| formula | case | method | remark | IIR per cell (E ⊥ surface) [km/mol] |
|---|---|---|---|---|
| amorphous SiO2 with 4.1 OH per nm² | band of the O-H stretch of OH bonded to Si (2 modes per cell) at the reacting site after the step O-H* + O-MoOCl3* → (O)2MoOCl2* + HCl (earlier: MoOCl4 binds at O-H and loses Cl as HCl), 1.5 nm² cell | r2SCAN+rVV10 | not checked against measurements; one small patch, and a learned potential made the glass; the product may have lower forms | 44 |
| otherwise H-terminated Si(110) | band of the umbrella of CH3 bonded to Ge (one mode per cell) at the reacting site before the step CH3* + H* → CH4(g) (at two bonded surface atoms (Ge-CH3 and Ge-H)), slab model with a cell area of 1.3 nm² | DFT (PBEsol) | not checked against measurements | 2.5 |
| amorphous InGaZnO4 surface with 6.9 OH groups per nm² | band of the Ga-O stretch of O bonded to Ga and Mo (mixed with the Mo-O stretch of O bonded to Ga and Mo; one mode per cell) at the reacting site before the step O-H* + O-MoO2Cl* → (O)2MoO2* + HCl (earlier: MoO2Cl2 binds at O-H and loses Cl as HCl), slab model with a cell area of 1.2 nm² | rev-vdW-DF2 | not checked against measurements; one small patch, and a learned potential made the glass; less sure, as it couples to atoms that were held | 5.4 |
| adsorbate-free Ru(0001) | band of the symmetric C-H stretch of CH3 bonded to three Ru (2 modes per cell) at the reacting site before the step AlMe2* → AlMe* + Me* (earlier: AlMe3 monomer dissociates at its bond to Me), slab model with a cell area of 1.0 nm² | r2SCAN+rVV10 | not checked against measurements; one Me had left the Al atom beforehand, which the equation doesn't show; other bonds also changed, which the equation doesn't show | 0.4 |
| β-Si3N4(0001) with 6.0 NH2 and 6.0 NH per nm² | band of the antisymmetric N-H stretch of weakly hydrogen-bonded NH2 bonded to Si (one mode per cell) at the reacting site after the step N-H* + RuCp2 → N-Ru(C5H5)* + CpH, 1.5 nm² cell | rev-vdW-DF2 | not checked against measurements; the product may have lower forms | 10 |
| θ_O = 0.5 ML on Mo(110), threefold hollow sites, (2×1) | band of the in-plane vibration of H bonded to three Mo (the lower in wavenumber of 2 such; one mode per cell) at the reacting site after the step N2H4 → NHNH2* + H* (N2H4 dissociates at a bond to H), slab model with a cell area of 1.1 nm² | rev-vdW-DF2 | not checked against measurements; the product may have lower forms | 0.7 |
| adsorbate-free W(110) | band of the C-H stretch of CH bonded to two C and three W (one mode per cell) at the reacting site after the step RuCp2 → Ru(C5H5)* + C5H5*, slab model with a cell area of 1.1 nm² | r2SCAN+rVV10 | not checked against measurements; the product may have lower forms | 0.3 |
| amorphous HfO2 with 6.7 OH per nm² | band of the bend of OH bonded to two Hf (the 2nd highest in wavenumber of 6 such; one mode per cell) at the reacting site before the step O-H* + O-HfCl3* → (O)2HfCl2* + HCl (earlier: HfCl4 binds at O-H and loses Cl as HCl), 1.2 nm² cell | DFT (PBEsol) | not checked against measurements; one small patch, and a learned potential made the glass | 0.3 |
| adsorbate-free Ir(111) | band of the Ta-Cl stretch of Cl bonded to Ta (one mode per cell) at the reacting site after the step TaCl5 → TaCl4* + Cl*, slab model with a cell area of 1.0 nm² | DFT (PBEsol) | not checked against measurements; the product may have lower forms | 21 |
| hydroxylated α-Al2O3(0001), with 15.3 bridging OH per nm² | band of the Si-O stretch of O bonded to two Al and Si (mixed with the bend of OH bonded to two Al; skeletal bend at Si bonded to three C and O; one mode per cell) at the reacting site before the step O-SiMe3* + AlMe3 → O-AlMe2* + SiMe4 (earlier: SiMe3(NMe2) binds at O-H and loses NMe2 as HNMe2), 1.4 nm² cell | rev-vdW-DF2 | not checked against measurements | 74 |
| fully OH-covered Si-face 4H-SiC(0001) surface (one OH on each surface Si) | band of the Si-O stretch of OH bonded to Si (the higher in wavenumber of 2 such; one mode per cell) at the reacting site after the step O-H* + Hf(NMe2)4 → O-Hf(NMe2)3* + HNMe2, slab model with a cell area of 1.0 nm² | rev-vdW-DF2 | not checked against measurements; an idealized termination; the product may have lower forms | 9.2 |
| TiN(111) with a full layer of NH in place of the next N layer | band of the symmetric Mo-O stretch of O bonded to Mo (one mode per cell) at the reacting site after the step N-H* + MoO2Cl2 → N-MoO2Cl* + HCl, slab model with a cell area of 0.9 nm² | rev-vdW-DF2 | not checked against measurements; an idealized termination; the product may have lower forms | 18 |